| Formula | Functional | Result |
|---|---|---|
| CoSi2 in the type-B orientation on silicon with a substrate doping of 3 × 10²⁰ cm⁻³ | PBE | electron barrier 0.385 eV; work of separation 2.79 J/m²; Fermi level's depth in the slab's own bands 0.00 eV; log10 of the n-type contact resistivity -9.01 Ω cm²; log10 of the p-type contact resistivity -8.98 Ω cm² |
| NiSi2-contacted silicon with the Pd-first A-type interface and 1/3 Al occupancy of plane 1 at a doping level of 2.5×10²⁰/cm³ | r2SCAN | electron barrier 0.718 eV; Fermi level's depth in the slab's own bands 0.00 eV; log10 of the n-type contact resistivity -8.24 Ω cm²; log10 of the p-type contact resistivity -9.06 Ω cm² |